| formula | system | functional | remark | LDOS at EF (cation plane 13) [per eV per cation] | LDOS at EF (cation plane 14) [per eV per cation] | LDOS at EF (cation plane 15) [per eV per cation] | LDOS at EF (cation plane 16) [per eV per cation] | LDOS at EF (cation plane 17) [per eV per cation] | LDOS at EF (cation plane 18) [per eV per cation] |
|---|---|---|---|---|---|---|---|---|---|
| tetragonal BaTiO3(001) film (space group P4mm) between two short-circuited SrO-terminated SrRuO3(001) electrodes | 25 cation planes thick, ending in TiO2, cubic perovskite SrRuO3 strained to fit the film, abrupt single-domain model, planes counted from the interface that the polarization points away from | r2SCAN+rVV10 | not checked against measurements | 2.4e-08 | 1.4e-09 | 1.3e-07 | 8.8e-09 | 1.6e-06 | 1.3e-07 |